{"compound": "amorphous-phase InGaZnO4", "system": "Zn atom (bonded to 4 O and 1 H; to 4 O without the defect; 1.65 Å from the defect) at an O vacancy holding two H (charge 0; as two H on metals; the missing O was bonded to 1 Ga and 2 Zn; nearest metals Zn at 1.5 Å, Zn at 2.7 Å, Zn at 2.8 Å, Zn at 3.5 Å and Ga at 3.5 Å)", "method": "HSE06 on r2SCAN geometries", "remark": "such values missed their lab check; a learned potential made the glass; the structure isn't a minimum in HSE06; includes a lasting rearrangement of the glass; the sign means little, as η is near 1", "C_Q(⁶⁷Zn) [MHz]": -16.5}
{"compound": "non-crystalline In–Ga–Zn oxide with [In]:[Ga]:[Zn] = 1:1:4", "system": "Zn atom (bonded to 4 O; 3.91 Å from the defect) at an O vacancy holding one H (charge -1; as H on metal; the missing O was bonded to 4 Zn; nearest metals Zn at 1.1 Å, Zn at 1.6 Å, Zn at 2.2 Å, Zn at 3.2 Å and Zn at 3.3 Å)", "method": "r2SCAN meta-GGA", "remark": "such values missed their lab check; a learned potential made the glass; metals trap two of the electrons, and in HSE06 such forms are almost never as stable as charge +1; includes a lasting rearrangement of the glass; the sign means little, as η is near 1", "C_Q(⁶⁷Zn) [MHz]": -29.5, "η (EFG)": 0.97}
{"compound": "gallium zinc oxide (amorphous, 1 Ga per 5 Zn)", "system": "Zn atom (with a share of the trapped electrons; neighbours O at 1.99, 2.00 and 2.12 Å; nearest metal Zn at 2.46 Å; 1.77 Å from the defect) at an O vacancy holding one H (charge -1; as H on metal; the missing O was bonded to 4 Zn; nearest metals Zn at 1.4 Å, Zn at 1.6 Å, Zn at 1.8 Å, Zn at 2.2 Å and Zn at 3.6 Å)", "method": "LAK on r2SCAN geometries", "remark": "such values missed their lab check; a learned potential made the glass; metals trap two of the electrons, and in HSE06 such forms are almost never as stable as charge +1", "C_Q(⁶⁷Zn) [MHz]": 18.7, "η (EFG)": 0.41}
{"compound": "non-crystalline In–Ga–Zn oxide with [In]:[Ga]:[Zn] = 2:1:1", "system": "Zn atom (bonded to 4 O; 3.01 Å from the defect) at interstitial H (charge +1; as a hydroxyl; nearest metals Ga at 2.4 Å, In at 2.5 Å, Zn at 2.6 Å, In at 2.6 Å and Zn at 3.0 Å)", "method": "LAK on r2SCAN geometries", "remark": "such values missed their lab check; a learned potential made the glass", "C_Q(⁶⁷Zn) [MHz]": -15.0}
{"compound": "amorphous In-Ga-Zn oxide (In:Ga:Zn = 1:3:2)", "system": "Zn atom (bonded to 4 O; 2.47 Å from the defect) at interstitial H (charge -1; as a hydroxyl; nearest metals Zn at 2.4 Å, Zn at 2.5 Å, Zn at 2.8 Å, In at 2.9 Å and Ga at 2.9 Å)", "method": "LAK on r2SCAN geometries", "remark": "such values missed their lab check; a learned potential made the glass; metals trap two of the electrons, and in HSE06 such forms are almost never as stable as charge +1", "C_Q(⁶⁷Zn) [MHz]": -17.8}
{"compound": "non-crystalline In–Ga–Zn oxide with [In]:[Ga]:[Zn] = 1:2:1", "system": "Zn atom (bonded to 4 O; 3.25 Å from the defect) at interstitial H (charge -1; as a hydroxyl; nearest metals Ga at 2.5 Å, Ga at 2.6 Å, Zn at 2.6 Å, In at 2.8 Å and Ga at 2.8 Å)", "method": "r2SCAN meta-GGA", "remark": "such values missed their lab check; a learned potential made the glass; it may ionize in a larger cell; metals trap two of the electrons, and in HSE06 such forms are almost never as stable as charge +1", "C_Q(⁶⁷Zn) [MHz]": 25.7, "η (EFG)": 0.33}
{"compound": "amorphous In-Ga-Zn oxide (In:Ga:Zn = 2:3:1)", "system": "Zn atom (bonded to 4 O; 3.35 Å from the defect) at an O vacancy holding two H (charge +2; as one H on metal and a hydroxyl; the missing O was bonded to 1 In and 2 Ga; nearest metals Ga at 2.0 Å, In at 2.0 Å, Ga at 2.5 Å, Zn at 3.5 Å and Ga at 3.5 Å)", "method": "LAK on r2SCAN geometries", "remark": "such values missed their lab check; a learned potential made the glass", "C_Q(⁶⁷Zn) [MHz]": -21.1}
{"compound": "indium zinc oxide (amorphous, 1 In per 3 Zn)", "system": "Zn atom (bonded to 4 O; 3.60 Å from the defect) at an O vacancy holding one H (charge +1; as H on metal; the missing O was bonded to 1 In and 3 Zn; nearest metals Zn at 2.0 Å, Zn at 2.0 Å, In at 2.4 Å, Zn at 2.4 Å and Zn at 3.2 Å)", "method": "LAK on r2SCAN geometries", "remark": "such values missed their lab check; a learned potential made the glass; the sign means little, as η is near 1", "C_Q(⁶⁷Zn) [MHz]": 16.1}
{"compound": "non-crystalline In–Ga–Zn oxide with [In]:[Ga]:[Zn] = 3:1:2", "system": "Zn atom (bonded to 4 O; 3.89 Å from the defect) at an O vacancy holding one H (charge +1; as H on metal; the missing O was bonded to 1 In, 1 Ga and 2 Zn; nearest metals Ga at 1.7 Å, In at 2.2 Å, Zn at 2.9 Å, Zn at 3.0 Å and Zn at 3.0 Å)", "method": "LAK on r2SCAN geometries", "remark": "such values missed their lab check; a learned potential made the glass; includes a lasting rearrangement of the glass", "C_Q(⁶⁷Zn) [MHz]": 13.8}
{"compound": "non-crystalline In–Ga–Zn oxide with [In]:[Ga]:[Zn] = 4:1:1", "system": "Zn atom (bonded to 5 O at 1.94 to 2.34 Å), defect-free, quenched sample 4", "method": "r2SCAN meta-GGA", "remark": "such values missed their lab check; a learned potential made the glass", "C_Q(⁶⁷Zn) [MHz]": 13.5, "η (EFG)": 0.77}
{"compound": "gallium zinc oxide (amorphous, 1 Ga per 1 Zn)", "system": "Zn atom (bonded to 4 O at 1.88 to 2.07 Å), defect-free, quenched sample 2", "method": "HSE06 on r2SCAN geometries", "remark": "such values missed their lab check; a learned potential made the glass", "C_Q(⁶⁷Zn) [MHz]": -23.9}
{"compound": "indium zinc oxide (amorphous, 1 In per 5 Zn)", "system": "Zn atom (with a share of the trapped electrons; neighbours O at 1.89, 1.92 and 2.05 Å; nearest metal Zn at 2.77 Å; 2.34 Å from the defect) at interstitial H (charge -1; as a hydroxyl; nearest metals Zn at 2.3 Å, Zn at 2.3 Å, In at 2.5 Å, Zn at 2.6 Å and Zn at 2.6 Å)", "method": "r2SCAN meta-GGA", "remark": "such values missed their lab check; a learned potential made the glass; it may ionize in a larger cell; metals trap two of the electrons, and in HSE06 such forms are almost never as stable as charge +1; includes a lasting rearrangement of the glass", "C_Q(⁶⁷Zn) [MHz]": -27.4, "η (EFG)": 0.54}